zinc-blende GaSb (space group F-43m), Sb on Ga's site, in its lowest form at each charge by HSE06 (remark: a charge isn't stable at this strain; not checked against measurements) → (+1/0) charge transition level above the VBM at +1.5% hydrostatic volume change 0.619 eV, thermodynamic transition level ε(+1/0) relative to the valence band maximum under +2% biaxial strain in the (001) plane 0.459 eV